Calculated properties

AM05 predicts that strontium cobalt platinum silicide (Sr₂CoPt₃Si₄) [P-4m2, tetragonal] has a magnetic moment of 0.08 μB per atom.

PBEsol predicts that CsOsF6 [R-3m] (+0.5% uniaxial strain along [1-100]) has a magnetic moment of 0.38 μB per atom.

r2SCAN gives intermetallic FeAu₄Cu₃ [Pmmm, orthorhombic] a magnetic moment of 0.40 μB per atom.

N12 gives intermetallic NdNiBi [F-43m, cubic] a magnetic moment of 1.07 μB per atom.